DFT results

Compound & Space group & System & experimental value & Method & Result \\
\hline
ZrWMo2N4 & P-3m1, no. 164 & ε_biax = -2.4% in the (0001) plane & - & PBE & electronic DOS in a window of about ±0.2 eV centered on the Fermi energy 0.375 states/eV per atom; ΔE vs. the undeformed cell 25.96 meV per atom; mean in-plane normal stress in the tension-positive convention -16.25 GPa \\
cubic perovskite PbTiO3 & - & - & - & PW91 & hole conductivity effective mass (directional harmonic mean) 0.430 m₀ \\
4H-SiC & P63mc & +4.5% biaxial strain in the (0001) plane & unstrained SiC (3C, F-43m): smallest direct gap 5.8 eV (X5v-X1c critical point transition, assigned with band calculation, reflectivity) & GW (G0W0@PBEsol) & computed smallest valence-to-conduction band gap at the same k-point 3.937 eV \\
EuFe3Al2 & P6/mmm, no. 191 & - & - & PBE+U & formation energy -0.07 eV per atom \\